Calculated properties

ωB97X-D3(BJ) run on vapor-phase SiH2 insertion into a bond of Ta(CH3)3Cl2 producing Ta(SiH2CH3)(CH3)2Cl2 finished: Ta Hirshfeld charge (product) = 0.57 e, Si Hirshfeld charge (product) = 0.15 e
ωB97X-D3(BJ) run on the gas-phase insertion TaBr5 + SiH2 → Ta(SiH2Br)Br4 (remark: the bond is only partly broken in the product) finished: Ta Hirshfeld charge (product) = 0.36 e, Si Hirshfeld charge (product) = 0.17 e